First-principles data

Task: estimate the r2SCAN+rVV10 result for Be/Ge co-doped zinc-blende AlN (8.33% Be and 8.33% Ge, as fractions of cation sites) (stress-free, one quasi-random Al40Be4Ge4N48 cell).
Answer: effective number of nearest neighbors of N 4.0 and mean bond length at N sites 1.879 angstrom

Q: What does r2SCAN+rVV10 give for wurtzite GaN with Ca on 16.7% of the cation sites and Zr on 16.7% of the cation sites ((0001) film at 0% biaxial strain, one quasi-random Ga32Ca8Zr8N48 cell)?
A: The effective number of nearest neighbors of N is 3.6 and the mean bond length at N sites is 1.998 angstrom.

Q: What does r2SCAN+rVV10 give for Li/Hf co-substituted AlN in the layered hexagonal phase, kept flat, with cation-site fractions of 12.5% and 25%, respectively (stress-free, one quasi-random Al30Hf12Li6N48 cell)?
A: The effective number of nearest neighbors of N is 4.5 and the mean bond length at N sites is 2.008 angstrom.

Task: estimate the r2SCAN+rVV10 result for antipolar orthorhombic Hf$_{0.5}$Zr$_{0.5}$O$_{2}$ (space group Pbca) with an anion-site N fraction of 3.12% and a compensating O-site vacancy fraction of 1.56% (clamped to the polar phase's (111) plane at -2% biaxial strain, in its own lowest orientation, one quasi-random Hf16Zr16O61N2 cell).
Answer: effective number of nearest neighbors of N 3.8 and mean bond length at N sites 2.105 angstrom

Task: estimate the r2SCAN+rVV10 result for zinc blende AlN with Sr on 12.5% of the cation sites and Zr on 12.5% of the cation sites (stress-free, one quasi-random Al36Sr6Zr6N48 cell).
Answer: effective number of nearest neighbors of N 3.5 and mean bond length at N sites 1.935 angstrom

Q: What does r2SCAN+rVV10 give for Sr/Zr co-doped zinc-blende GaN (12.5% Sr and 12.5% Zr, as fractions of cation sites) (stress-free, one quasi-random Ga36Sr6Zr6N48 cell)?
A: The effective number of nearest neighbors of N is 3.6 and the mean bond length at N sites is 1.984 angstrom.

Task: estimate the r2SCAN+rVV10 result for Li/Si co-substituted AlN in the layered hexagonal phase, kept flat, with cation-site fractions of 4.17% and 8.33%, respectively (stress-free, one quasi-random Al42Si4Li2N48 cell).
Answer: effective number of nearest neighbors of N 4.6 and mean bond length at N sites 1.931 angstrom

Task: estimate the r2SCAN+rVV10 result for gallium and gadolinium co-doped AlN, rocksalt phase, at 12.5% and 12.5% of the cation sites, respectively (stress-free, one quasi-random Al36Ga6Gd6N48 cell).
Answer: effective number of nearest neighbors of N 5.4 and mean bond length at N sites 2.070 angstrom

Task: estimate the r2SCAN+rVV10 result for lithium and tantalum co-doped GaN, rocksalt phase, at 4.17% and 4.17% of the cation sites, respectively (stress-free, one quasi-random Ga44Li2Ta2N48 cell).
Answer: effective number of nearest neighbors of N 5.9 and mean bond length at N sites 2.106 angstrom

Q: What does r2SCAN+rVV10 give for lithium and tantalum co-doped GaN, rocksalt phase, at 8.33% and 8.33% of the cation sites, respectively (stress-free, one quasi-random Ga40Li4Ta4N48 cell)?
A: The effective number of nearest neighbors of N is 5.8 and the mean bond length at N sites is 2.108 angstrom.

Task: estimate the r2SCAN+rVV10 result for Zn/Zr co-substituted AlN in the layered hexagonal phase, kept flat, with cation-site fractions of 8.33% and 8.33%, respectively (clamped to the wurtzite phase's (0001) plane at -3% biaxial strain, one quasi-random Al40Zn4Zr4N48 cell).
Answer: effective number of nearest neighbors of N 3.2 and mean bond length at N sites 1.791 angstrom